Compound, System, Theory, Remark, ¹H isotropic hyperfine coupling constant [MHz], ¹H hyperfine coupling tensor principal component (smallest in magnitude) [MHz], A_mid(¹H) (hyperfine principal value of intermediate magnitude) [MHz], ¹H A-tensor principal value (largest by absolute value) [MHz]
amorphous gallium-zinc oxide (1:2 Ga:Zn), "H atom (neighbours Zn at 1.66 Å (which has 3 O), Zn at 1.70 Å (3 O); nearest O at 2.62 and 2.67 Å) at an O vacancy holding one H (charge 0; as H on metal; the missing O was bonded to 4 Zn; nearest metals Zn at 1.7 Å, Zn at 2.0 Å, Zn at 2.3 Å, Zn at 2.7 Å and Zn at 3.2 Å)", DFT (r2SCAN), not checked against measurements; a learned potential made the glass; it may ionize in a larger cell; this form is never the stable one in HSE06, 5.5, 4.4, 4.6, 7.6
amorphous indium-zinc oxide (2:1 In:Zn), "H atom (neighbours Zn at 1.73 Å (which has 3 O), In at 1.91 Å (5 O); nearest O at 2.60 and 2.62 Å; H at 2.18 Å) with the most spin in its sphere at an O vacancy holding two H (charge +1; as two H on metals; the missing O was bonded to 2 In and 2 Zn; nearest metals Zn at 2.1 Å, In at 2.3 Å, In at 2.5 Å, In at 3.0 Å and Zn at 3.3 Å)", HSE06 on r2SCAN geometries, a learned potential made the glass; the structure isn't a minimum in HSE06; this form is never the stable one in HSE06, 318, 317, 318, 319
amorphous Ga-Zn oxide (Ga:Zn = 5:1), "H atom (no metal; nearest O at 2.75 and 2.83 Å; H at 0.746 Å) at an O vacancy holding two H (charge +1; as H2; the missing O was bonded to 3 Ga; nearest metals Ga at 1.7 Å, Ga at 2.6 Å, Ga at 2.8 Å, Ga at 2.9 Å and Ga at 3.4 Å)", LAK on r2SCAN geometries, not checked against measurements; a learned potential made the glass; this form is never the stable one in HSE06, 4.2, 1.2, 2.7, 8.6
amorphous gallium-zinc oxide (2:1 Ga:Zn), "H atom (neighbours Ga at 1.73 Å (which has 3 O), Zn at 1.83 Å (3 O), Ga at 2.13 Å (4 O); nearest O at 2.46 and 2.62 Å; H at 1.77 Å) at an O vacancy holding two H (charge +1; as two H on metals; the missing O was bonded to 2 Ga and 1 Zn; nearest metals Zn at 1.8 Å, Ga at 1.9 Å, Ga at 2.2 Å, Ga at 3.0 Å and Ga at 3.3 Å)", DFT (r2SCAN), a learned potential made the glass; the structure isn't a minimum in HSE06; this form is never the stable one in HSE06, 464, 460, 460, 473
amorphous indium-gallium oxide (1:5 In:Ga), "H atom (neighbours Ga at 1.65 Å (which has 4 O), Ga at 2.05 Å (5 O); nearest O at 2.52 and 2.62 Å) at an O vacancy holding one H (charge 0; as H on metal; the missing O was bonded to 3 Ga; nearest metals Ga at 1.8 Å, Ga at 2.0 Å, Ga at 2.7 Å, Ga at 3.1 Å and Ga at 3.4 Å)", HSE06 on r2SCAN geometries, not checked against measurements; a learned potential made the glass; this form is never the stable one in HSE06, 5.3, 4.2, 4.6, 7.0
amorphous oxide with a metal composition of In:Ga:Zn = 3:1:2, "H atom (neighbours Zn at 1.73 Å (which has 4 O), In at 1.87 Å (5 O); nearest O at 2.36 and 2.39 Å) at interstitial H (charge 0; as H on metal; nearest metals Zn at 1.7 Å, In at 1.9 Å, In at 2.8 Å, Zn at 2.9 Å and Zn at 3.0 Å)", DFT (r2SCAN), a learned potential made the glass; the structure isn't a minimum in HSE06; this form is never the stable one in HSE06, 363, 361, 363, 366
InGaZnO4 with an amorphous structure, "H atom (neighbours Zn at 1.74 Å (which has 4 O), In at 2.12 Å (4 O); nearest O at 2.25 and 2.40 Å; H at 2.13 Å) with the most spin in its sphere at an O vacancy holding two H (charge +1; as two H on metals; the missing O was bonded to 2 In, 1 Ga and 1 Zn; nearest metals In at 2.1 Å, Zn at 2.2 Å, Ga at 2.3 Å, In at 2.7 Å and Zn at 3.1 Å)", LAK on r2SCAN geometries, a learned potential made the glass; the structure isn't a minimum in HSE06; this form is never the stable one in HSE06, 854, 851, 853, 858
amorphous gallium-zinc oxide (1:1 Ga:Zn), "H atom (neighbours Ga at 1.61 Å (which has 3 O), Zn at 1.86 Å (3 O); nearest O at 2.63 and 2.66 Å) at an O vacancy holding one H (charge 0; as H on metal; the missing O was bonded to 2 Ga and 2 Zn; nearest metals Ga at 1.8 Å, Ga at 1.8 Å, Zn at 2.3 Å, Zn at 2.3 Å and Zn at 3.5 Å)", LAK on r2SCAN geometries, not checked against measurements; a learned potential made the glass; this form is never the stable one in HSE06, 82.1, 77.7, 78.9, 89.8
amorphous oxide with a metal composition of In:Ga:Zn = 1:1:2, "H atom (neighbours Zn at 1.65 Å (which has 3 O), Zn at 2.11 Å (4 O); nearest O at 2.37 and 2.55 Å) with the most spin in its sphere at interstitial H (charge 0; as H on metal; nearest metals Zn at 1.6 Å, Zn at 2.1 Å, Zn at 2.8 Å, Zn at 3.2 Å and In at 3.3 Å)", DFT (r2SCAN), a learned potential made the glass; the structure isn't a minimum in HSE06; this form is never the stable one in HSE06, 720, 718, 721, 722
amorphous oxide with a metal composition of In:Ga:Zn = 1:4:1, "H atom (neighbours Ga at 1.83 Å (which has 4 O); nearest O at 2.64 and 2.74 Å; H at 0.908 Å) at an O vacancy holding two H (charge +1; as H2; the missing O was bonded to 1 In and 2 Ga; nearest metals Ga at 2.1 Å, In at 2.5 Å, Ga at 2.6 Å, Ga at 2.9 Å and Ga at 3.4 Å)", HSE06 on r2SCAN geometries, not checked against measurements; a learned potential made the glass; this form is never the stable one in HSE06, 120, 99.0, 100, 160
Ga2O3 with an amorphous structure, "H atom (no metal; nearest O at 2.23 and 2.35 Å) with the most spin in its sphere at interstitial H (charge 0; as unbonded H; nearest metals Ga at 2.4 Å, Ga at 2.7 Å, Ga at 2.8 Å, Ga at 2.9 Å and Ga at 3.0 Å)", LAK on r2SCAN geometries, a learned potential made the glass; this form is never the stable one in HSE06, 1350, 1345, 1350, 1356
amorphous indium-zinc oxide (1:3 In:Zn), "H atom (neighbours Zn at 1.89 Å (which has 5 O), Zn at 2.18 Å (4 O); nearest O at 2.19 and 2.48 Å) with the most spin in its sphere at interstitial H (charge 0; as H on metal; nearest metals Zn at 1.9 Å, Zn at 2.2 Å, Zn at 2.7 Å, Zn at 2.7 Å and Zn at 2.9 Å)", DFT (r2SCAN), a learned potential made the glass; this form is never the stable one in HSE06, 1071, 1066, 1072, 1074